PET-MAD-S 1.6+D3(BJ) (machine-learned potential) run on trigonal Sn₆GeSi₅ (P3m1), -0.75% isotropic strain within the (112̄0) plane finished: energy relative to the unstrained cell = 1.081 meV/atom, mean in-plane stress, positive in tension = -0.848 GPa
PET-MAD-S 1.6 (machine-learned potential) run on ZrRh4Ga3 (R-3m), -1% biaxial strain in the (0001) plane finished: energy relative to the unstrained cell = 2.381 meV/atom, mean in-plane stress, positive in tension = -2.603 GPa